[PBEsol] Al2NiHf6 (P-62m): E_f = -0.34 eV per atom
[PBEsol] Cd4MgSSe4 (Imm2): E_f = -0.72 eV per atom